Simulation summary

* Ag1 Al1 [Pmma]: r²SCAN crystallographic density D<sub>x</sub> 6.878 g/cm^3, average nearest-neighbour interatomic distance 2.814 Å, lattice parameter along the a axis 4.692 Å, cell length b 2.848 Å, unit-cell parameter c 4.874 Å, average distance from the Al site to its 12 nearest neighbors 2.844 Å
* L12 NiPt3 [Pm-3m]: GGA-PBEsol crystallographic density D<sub>x</sub> 19.12 g/cm^3, average nearest-neighbour interatomic distance 2.704 Å, lattice parameter along the a axis 3.824 Å, average distance from the Pt site to its 12 nearest neighbors 2.704 Å
* Co3 Ni4 Pt3 [P3m1]: GGA-PBEsol crystallographic density D<sub>x</sub> 13.61 g/cm^3, average nearest-neighbour interatomic distance 2.479 Å, lattice parameter along the a axis 2.605 Å, unit-cell parameter c 20.69 Å, average distance from the Pt site to its 12 nearest neighbors 2.669 Å
* La3Mg5ScGa6 [F222]: GGA-PBEsol crystallographic density D<sub>x</sub> 4.904 g/cm^3, average nearest-neighbour interatomic distance 2.756 Å, lattice parameter along the a axis 6.220 Å, cell length b 11.69 Å, unit-cell parameter c 18.65 Å, average distance from the Mg site to its 8 nearest neighbors 2.945 Å
* Al1 Co3 Fe2 [P-3m1]: GGA-PBEsol crystallographic density D<sub>x</sub> 7.880 g/cm^3, average nearest-neighbour interatomic distance 2.416 Å, lattice parameter along the a axis 3.970 Å, unit-cell parameter c 9.740 Å, average distance from the Al site to its 8 nearest neighbors 2.441 Å
* Au1 Cs1 S2 [Cmcm]: HSE crystallographic density D<sub>x</sub> 4.244 g/cm^3, average nearest-neighbour interatomic distance 2.653 Å, lattice parameter along the a axis 6.152 Å, cell length b 14.31 Å, unit-cell parameter c 7.006 Å, average distance from the Cs site to its 8 nearest neighbors 3.711 Å
* Ge1 O2 [I4<sub>1</sub>/amd]: GGA-PBEsol crystallographic density D<sub>x</sub> 5.508 g/cm^3, average nearest-neighbour interatomic distance 1.878 Å, lattice parameter along the a axis 3.722 Å, unit-cell parameter c 9.106 Å, average distance from the Ge site to its 6 nearest neighbors 1.895 Å; vs experiment: Ge1 O2 (amorphous, vitreous): density = 3.637 g/cm³ (298 K)
* Mg1 O3 Zr1 [Amm2]: GGA-PBEsol crystallographic density D<sub>x</sub> 3.868 g/cm^3, average nearest-neighbour interatomic distance 1.948 Å, lattice parameter along the a axis 3.850 Å, cell length b 5.649 Å, unit-cell parameter c 6.456 Å, average distance from the Mg site to its 5 nearest neighbors 2.236 Å
* O3 Sn1 Zn1 [R32]: r²SCAN crystallographic density D<sub>x</sub> 6.779 g/cm^3, average nearest-neighbour interatomic distance 2.026 Å, lattice parameter along the a axis 5.264 Å, unit-cell parameter c 14.22 Å, average distance from the Sn site to its 6 nearest neighbors 2.082 Å
* S1 Se1 Zn2 [R3m]: GGA-PBEsol crystallographic density D<sub>x</sub> 4.827 g/cm^3, average nearest-neighbour interatomic distance 2.350 Å, lattice parameter along the a axis 3.888 Å, unit-cell parameter c 19.07 Å, minimum pair distance r<sub>min</sub> around Zn sites 2.317 Å
* Al2 Ni1 [Fm-3m]: GGA-PBEsol crystallographic density D<sub>x</sub> 4.175 g/cm^3, average nearest-neighbour interatomic distance 2.441 Å, lattice parameter along the a axis 5.638 Å, average distance from the Al site to its 4 nearest neighbors 2.441 Å
* Co4 Fe3 Si2 [P-3m1]: GGA-PBEsol crystallographic density D<sub>x</sub> 7.950 g/cm^3, average nearest-neighbour interatomic distance 2.372 Å, lattice parameter along the a axis 3.907 Å, unit-cell parameter c 7.260 Å, average distance from the Si site to its 8 nearest neighbors 2.390 Å
* Be4CdS5 [P3m1]: HSE crystallographic density D<sub>x</sub> 3.167 g/cm^3, average nearest-neighbour interatomic distance 2.131 Å, lattice parameter along the a axis 3.536 Å, unit-cell parameter c 29.90 Å, average distance from the S site to its 4 nearest neighbors 2.202 Å
* Ca5 Cr1 Se6 [C2/m]: HSE crystallographic density D<sub>x</sub> 3.996 g/cm^3, average nearest-neighbour interatomic distance 2.842 Å, lattice parameter along the a axis 7.139 Å, cell length b 12.50 Å, unit-cell parameter c 7.137 Å, conventional unit-cell parameter β 108.6 degrees
* Al2 As1 N1 [Pmma]: HSE06+D3 crystallographic density D<sub>x</sub> 3.920 g/cm^3, average nearest-neighbour interatomic distance 1.980 Å, lattice parameter along the a axis 5.080 Å, cell length b 3.566 Å, unit-cell parameter c 6.681 Å, average distance from the As site to its 5 nearest neighbors 2.491 Å
* As1 Mo3 [Pm-3n]: r²SCAN crystallographic density D<sub>x</sub> 9.989 g/cm^3, average nearest-neighbour interatomic distance 2.543 Å, lattice parameter along the a axis 4.941 Å, average distance from the Mo site to its 14 nearest neighbors 2.871 Å
* Co3 La2 Mn1 P4 [P-4m2]: GGA-PBEsol crystallographic density D<sub>x</sub> 7.201 g/cm^3, average nearest-neighbour interatomic distance 2.411 Å, lattice parameter along the a axis 3.975 Å, unit-cell parameter c 9.243 Å, mean radius of the first coordination shell around the cobalt site 2.284 Å
* Ga2 Te3 [Fmm2]: r²SCAN+D3(BJ) crystallographic density D<sub>x</sub> 6.103 g/cm^3, average nearest-neighbour interatomic distance 2.709 Å, lattice parameter along the a axis 3.875 Å, cell length b 20.72 Å, unit-cell parameter c 7.080 Å, average distance from the Ga site to its 6 nearest neighbors 2.925 Å; vs experiment: Ga2 Te3 (sphalerite, F-43m): density = 5.75 g/cm³
* MnCo3Al2Ga2 [P4mm]: GGA-PBEsol crystallographic density D<sub>x</sub> 7.572 g/cm^3, average nearest-neighbour interatomic distance 2.460 Å, lattice parameter along the a axis 2.807 Å, unit-cell parameter c 23.66 Å
* In2 O1 [P-3m1]: r²SCAN crystallographic density D<sub>x</sub> 6.645 g/cm^3, average nearest-neighbour interatomic distance 2.423 Å, lattice parameter along the a axis 3.202 Å, unit-cell parameter c 6.913 Å, average distance from the In site to its 3 nearest neighbors 2.423 Å; vs experiment: In2 O1 (phase not stated): density = 6.99 g/cm³
* Nb3WS6 [R3]: r²SCAN crystallographic density D<sub>x</sub> 6.121 g/cm^3, average nearest-neighbour interatomic distance 2.441 Å, lattice parameter along the a axis 5.803 Å, unit-cell parameter c 18.28 Å, average distance from the S site to its 4 nearest neighbors 2.471 Å
* In1 O4 P1 [P6<sub>2</sub>22]: HSE crystallographic density D<sub>x</sub> 3.205 g/cm^3, average nearest-neighbour interatomic distance 1.602 Å, lattice parameter along the a axis 5.505 Å, unit-cell parameter c 12.43 Å, average distance from the In site to its 4 nearest neighbors 2.002 Å; vs experiment: In1 O4 P1 (orthorhombic, Cmcm): density = 4.9 g/cm³ (298 K)
* SrPt2Zn3 [C2/m]: r²SCAN crystallographic density D<sub>x</sub> 9.540 g/cm^3, average nearest-neighbour interatomic distance 2.644 Å, lattice parameter along the a axis 15.22 Å, cell length b 4.294 Å, unit-cell parameter c 7.960 Å, conventional unit-cell parameter β 115.6 degrees
* In2PAs [P-4m2]: r²SCAN crystallographic density D<sub>x</sub> 5.143 g/cm^3, average nearest-neighbour interatomic distance 2.587 Å, lattice parameter along the a axis 4.247 Å, unit-cell parameter c 6.005 Å, minimum pair distance r<sub>min</sub> around In sites 2.573 Å
* Co1 Mo11 [Immm]: r²SCAN crystallographic density D<sub>x</sub> 10.02 g/cm^3, average nearest-neighbour interatomic distance 2.696 Å, lattice parameter along the a axis 4.427 Å, cell length b 6.279 Å, unit-cell parameter c 13.29 Å, average distance from the Co site to its 8 nearest neighbors 2.715 Å
* C1 Co6 Hf2 [Fm-3m]: GGA-PBEsol crystallographic density D<sub>x</sub> 11.86 g/cm^3, average nearest-neighbour interatomic distance 2.048 Å, lattice parameter along the a axis 7.397 Å, mean radius of the first coordination shell around the cobalt site 1.886 Å
* Co1 Ni3 V2 [P4/mmm]: GGA-PBEsol crystallographic density D<sub>x</sub> 8.420 g/cm^3, average nearest-neighbour interatomic distance 2.465 Å, lattice parameter along the a axis 2.466 Å, unit-cell parameter c 10.92 Å, average distance from the Co site to its 12 nearest neighbors 2.464 Å
* Ga1 Se2 Ta2 [R-3m]: r²SCAN+D3(BJ) crystallographic density D<sub>x</sub> 10.05 g/cm^3, average nearest-neighbour interatomic distance 2.587 Å, lattice parameter along the a axis 3.262 Å, unit-cell parameter c 31.71 Å, average distance from the Ga site to its 6 nearest neighbors 2.770 Å
* Cu4 Ir1 Ti1 [F-43m], -1.2% biaxial strain in the (001) plane: r²SCAN crystallographic density D<sub>x</sub> 11.14 g/cm^3, average nearest-neighbour interatomic distance 2.469 Å, distance from copper to the closest atom in its first coordination shell 2.332 Å, longest Cu bond length in the first coordination shell 2.364 Å, ε<sub>zz</sub> (z normal to the (001) plane) 1.074 %
* As6 Au8 Ba4 Bi1 Sn1 [I-42m]: r²SCAN crystallographic density D<sub>x</sub> 9.908 g/cm^3, average nearest-neighbour interatomic distance 2.823 Å, lattice parameter along the a axis 6.668 Å, unit-cell parameter c 21.88 Å, mean radius of the first coordination shell around the gold site 2.749 Å
* As4 Be1 Hg1 Sn2 [I-4]: r²SCAN crystallographic density D<sub>x</sub> 6.149 g/cm^3, average nearest-neighbour interatomic distance 2.421 Å, lattice parameter along the a axis 5.850 Å, unit-cell parameter c 11.79 Å, average distance from the Hg site to its 4 nearest neighbors 2.628 Å
* Ag2 V1 [Cmcm]: GGA-PBEsol crystallographic density D<sub>x</sub> 9.254 g/cm^3, cell length b 4.930 Å, unit-cell parameter c 4.647 Å